Task: estimate the r²SCAN shifted to the HSE06 gap result for K3 O8 Rb1 Se2 (P$\bar{3}$m1, trigonal).
Answer: direct absorption edge (α = 1 μm⁻¹) 6.63 eV, theoretical absorption onset energy minus bandgap 0.86 eV, direct absorption edge (α = 10 μm⁻¹) 7.08 eV, optical absorption coefficient for vertical transitions at a wavelength of 589 nm 0.00 per μm and ideal solar cell efficiency for a 0.5 μm thick absorber with direct absorption only 0.0 %

Q: What does r²SCAN+rVV10 give for Cl4 K1 Tl2 (C2/m, monoclinic)?
A: The effective mass of electrons is 3.30 m_e.